orthorhombic NbCuK₂Se₄ (space group Fddd), Zr-on-Nb substitution
functional: the study of a defect (r²SCAN+rVV10, along one configuration coordinate)
Huang-Rhys factor of the defect: 14.5
acceptor-related photoluminescence bandwidth (room temperature): 0.28 eV

monoclinic Pd₁₆B₃ (space group C2/c), C interstitial
functional: r2SCAN
binding energy for single-C insertion: -1.33 eV
relaxation volume of one C interstitial: 7.7 Å³
change in total magnetic moment of the cell on adding one C atom: 0.00 μB

triclinic AsTeS₂ (space group P1)
functional: r2SCAN
atomic volume: 33 A^3/atom

rhombohedral Cu₆Pd (space group R-3m), (10-10)-oriented surface
functional: r2SCAN
WF: 4.7 eV